Computed values

| crystal | symmetry | case | theory | remark | result |
|---|---|---|---|---|---|
| Co | P63/mmc | cleavage through a sheet of Zn on Co sites in the (0001) plane, 4.78 Zn per nm² or 1 per 4 primitive cells of the plane, neutral cell, cut between atomic planes 1.98 Å apart | DFT-PBEsol | - | unrelaxed separation energy at an opening displacement of 0.25 Å 0.396 J m⁻²; unrelaxed separation energy at an opening displacement of 0.45 Å 1.003 J m⁻²; unrelaxed separation energy at an opening displacement of 0.53 Å 1.268 J m⁻²; unrelaxed separation energy at an opening displacement of 0.65 Å 1.663 J m⁻²; unrelaxed separation energy at an opening displacement of 0.9 Å 2.421 J m⁻²; unrelaxed separation energy at an opening displacement of 1.4 Å 3.509 J m⁻² |
| ordered Hf0.5Zr0.5O2 | P2_1 | gallium replacing zirconium (GaZr), ordered compound, μi set to the pure elements | rev-vdW-DF2 with HSE06 band edges | not checked against measurements | midgap formation energy 5.79 eV; favoured charge state with the Fermi energy at the middle of the band gap -1 e |
| a-InZnO (In:Zn = 1:5) | - | In atom (neighbours O at 2.06, 2.15, 2.17, 2.19 and 2.29 Å; nearest metal Zn at 3.02 Å; 5.62 Å from the defect) at an O vacancy (charge +1; the missing O was bonded to 1 In and 3 Zn; nearest metals Zn at 1.7 Å, Zn at 2.3 Å, Zn at 2.4 Å, In at 2.6 Å and Zn at 3.3 Å) | LAK on r2SCAN geometries | a learned potential made the glass; this form is never the stable one in HSE06 | s-orbital spin population in the atom's PAW sphere 0.003 electrons; spin-up minus spin-down p occupancy of the atom's PAW sphere 0.002 electrons; d-orbital spin population in the atom's PAW sphere 0.000 electrons |
| Y substituting for Hf at the 180° domain wall on (110) in ferroelectric orthorhombic (Pca2_1) Hf0.5Zr0.5O2 | - | with the tetragonal pattern reversed and the polar layers in register, cations ordered in planes that alternate along c, charge -1, defect at (0, 0, 0) of the non-polar parent's cell, one defect per 74 Å² of wall, wall moving with oxygen crossing the cation plane | r2SCAN+rVV10 | not checked against measurements; depends on the cell's width; uncorrected for its images' field, which can attract the wall | overall DW propagation barrier across the defect site (easier direction) 0.303 eV; ΔE_barrier for the DW to pass the defect, overall, harder direction 0.346 eV |
| PF3 adsorbed on Si-terminated IrSi(011) (axes b < a < c) | - | - | RPBE//rev-vdW-DF2 | the same calculation in rev-vdW-DF2 missed its lab check | energy of adsorption (negative = exothermic) -0.71 eV; formation energy w.r.t. HF(g) + PH3(g) + H2(g) -1.72 eV |
| antipolar orthorhombic Pbca HfO2 | - | on a (011) polar-phase template at -3% epitaxial strain, each phase in its own minimum-energy orientation | DFT (LDA) | not checked against measurements | smallest pseudocubic lattice constant 4.963 Å; intermediate edge length of the pseudocubic cell 4.989 Å; longest pseudocubic lattice parameter 5.027 Å |
| one Si atom filling a monovacancy 4.6 Å beneath the Mo(100) surface | - | - | r2SCAN+rVV10 on rescaled rev-vdW-DF2 geometries | the same calculation in rev-vdW-DF2 missed its lab check on pure metals | E_f(Si_Mo) with respect to solid Si and Mo -0.11 eV |
| gas-phase reaction Pb(NEtMe)2 → PbH(NEtMe) + MeN=CHMe | - | - | transition-state theory on r2SCAN-D4//PBE0-D3(BJ) | not checked against measurements | log10 of the first-order rate coefficient at the high-pressure limit, in s⁻¹, at 200 °C 1.9; log10 of the first-order rate coefficient at the high-pressure limit, in s⁻¹, at 300 °C 3.9; log10 of the first-order rate coefficient at the high-pressure limit, in s⁻¹, at 400 °C 5.4 |
| metathesis reaction HfI4 + Si2H6 → HfHI3 + SiH3SiH2I in the gas phase | - | - | CCSD(T)//ωB97X-D3(BJ) | not checked against measurements | enthalpy of reaction at 298 K 116.9 kJ mol⁻¹ |
| gas-phase dissociative electron attachment e⁻ + InCpMe → InMe + Cp⁻ | - | - | B2GP-PLYP-D3(BJ)//ωB97X-D3(BJ) | not checked against measurements | thermodynamic threshold energy at 0 K -0.59 eV |
| the gas-phase dissociative electron attachment e⁻ + SeCl2 → SeCl⁻ + Cl | - | - | r2SCAN-D4//ωB97X-D3(BJ) | not checked against measurements | thermodynamic threshold energy at 0 K 0.18 eV |
| InN | P6_3mc | 90° Shockley partial on (0001), Burgers vector b = 1/3⟨1-100⟩, dislocation line ∥ ⟨11-20⟩, glide plane (0001), most stable core found, periodic dipole array, core–core distance 12 Å | DFT-r2SCAN | not checked against measurements; the cell has little or no gap, so it may not be converged | shortest In-N bond length at the N core 2.10 Å; maximum In–N bond length at the N core 2.54 Å; In-In bond length (at the N core) 3.12 Å; length of the shortest nitrogen-nitrogen bond at the N core 1.29 Å; longest N–N bond length in the N dislocation core 1.33 Å |
| V–Pb pair (neutral atoms, isolated) | - | lowest state found, referenced to the free atoms | scalar-relativistic Hartree-Fock | not checked against measurements | V(r = 0.3 Å) 10496.2 eV; V(r = 0.35 Å) 7006.1 eV; V(r = 0.4 Å) 4787.5 eV; V(r = 0.45 Å) 3387.1 eV; V(r = 0.5 Å) 2468.9 eV; V(r = 0.6 Å) 1370.9 eV |
| SiPh(OMe)3 adsorbed on amorphous SiO2 with 4.1 OH per nm² | - | 0.69 intact molecules per nm² | rev-vdW-DF2//r2SCAN+rVV10 | the same calculation in r2SCAN+rVV10 missed its lab check; one small patch, and a learned potential made the glass; the surface is metastable, as it has a lower form | adsorption energy, defined as E(adsorbate/surface) − E(surface) − E(free adsorbate) -1.38 eV |
| beta′-MoO3 | - | - | rev-vdW-DF2 | - | shortest molybdenum-oxygen distance 1.746 Å; shortest O-O interatomic distance 2.635 Å |
| La/Ga co-doped SrTiO3 perovskite (1 La replacing Sr and 1 Ga replacing Ti per 8 f.u.) | - | one quasi-random realization, no residual stress | DFT-PBEsol | not checked against measurements | E − 0.875 E(perovskite SrTiO3) − 0.125 E(perovskite LaGaO3) 1.5 meV per formula unit |